{"compound": "Mg2MnIrO6", "space_group": "R3", "method": "r²SCAN", "crystallographic density D_x [g/cm^3]": 6.54, "formation energy ΔE_cp relative to the most competing phases [meV/atom]": 103, "cohesive energy of the solid [eV/atom]": 5.10, "electronic density of states at the Fermi level N(E_F) [per eV per atom]": 0.18}
{"compound": "La6Mg2P3S4", "space_group": "R-3m", "method": "r²SCAN+rVV10", "net magnetization [μB per atom]": 0.00}
{"compound": "TlInSe2", "space_group": "R-3m", "method": "HSE06+D3", "net magnetization [μB per atom]": 0.00}
{"compound": "Fe2Rh(102) slab", "space_group": "I4/mmm", "method": "r²SCAN", "work function [eV]": 4.39}